According to r2SCAN, Gd3MgO (Pm-3m, #221) has an enthalpy of formation of -1.2 eV atom⁻¹.
According to r2SCAN, B1 ZrC has an enthalpy of formation of -1.0 eV atom⁻¹. Measurements on it find a formation enthalpy of -44.1 kcal/mol (298 K).
According to r2SCAN, Ti4Mn2O (Fd-3m, #227) (no spin) has an enthalpy of formation of -0.9 eV atom⁻¹.
According to r2SCAN, TiNi9Ge2 (P-3m1, #164) has an enthalpy of formation of -0.3 eV atom⁻¹.